With rigid-ion Morse (force field), we obtain for a (110)-oriented surface of O4 Si1 Sn1 (I4_1/amd, #141) (7.0 Å film) an E_surf of 2.1 J m⁻².